Formula & Space group & Method & Result \\
\hline
WBO₄ & I4₁/amd & r2SCAN+U & shear modulus 129 GPa; Young's modulus 334 GPa \\
SnSiSe₄ & I-4 & DFT-r2SCAN & volume 29.6 Å³/atom \\